Computed values

r2SCAN+rVV10 run on Si2Te2SeS(001) surface (C2, monoclinic) finished: surface energy per unit area = 0.5 J m⁻²
DFT (r2SCAN) run on Ni5PdAl2 (P4/mmm, tetragonal) finished: B0 = 198 GPa
r2SCAN+D4 run on HfMo6S14Cl12 (C2/m, monoclinic) finished: ΔE vs. competing phases = -5 meV/atom
r2SCAN+rVV10 run on CsXe34I(21-30) surface (P-6m2, hexagonal) finished: surface energy per unit area = 0.1 J m⁻²
DFT (r2SCAN) run on LuIn3O6 (R32) finished: V/N = 13 Å³/atom
r2SCAN+rVV10 run on ThSi (Cmcm, orthorhombic) finished: calculated bandgap energy = 0.0 eV
hybrid DFT (HSE06) run on SmNiO3 (R-3, rhombohedral) finished: heat of formation = -2.3 eV per atom
DFT (r2SCAN) run on Ca2SiS4 (Pnma), (210) surface finished: surface energy per unit area = 0.7 J m⁻²
DFT (r2SCAN) run on HfTi2PbC2 (P6_3/mmc, hexagonal) finished: net magnetization = 0.0 Bohr magnetons per atom
r2SCAN+rVV10 run on Rb2KVSe3S (Pnma, orthorhombic) finished: V/N = 31 Å³/atom
DFT (r2SCAN) run on Sc2Hf3Co3Cu2Sn2Sb3 (R3m, rhombohedral) finished: V/N = 19 Å³/atom
DFT (r2SCAN) run on Zr4CuAl7(02-21) surface (R-3m, rhombohedral) finished: surface energy per unit area = 1.9 J m⁻²
hybrid DFT (HSE06) run on CsSc3Ta2W2O16 (P2/c, monoclinic) finished: heat of formation = -2.9 eV per atom
the study of adsorption in HSE06+D4 (starting from r2SCAN's structures) run on Nb4N5(001) surface (P-4m2, tetragonal) finished: ΔE_ads of H (HSE06-D4) = -1.53 eV
the study of doping limits (r2SCAN, against HSE06's band edges) run on RbYSeS (R3m, rhombohedral) finished: p-type doping limit above the VBM = -0.14 eV, depth of the n-type pinning level below the bottom of the conduction band = -0.75 eV, larger of the n-type and p-type doping limits = -0.14 eV
DFT (r2SCAN) run on orthorhombic SnWO4 finished: calculated bandgap energy = 1.5 eV; vs experiment: band gap = 1.7 eV (α (orthorhombic), indirect, approximate)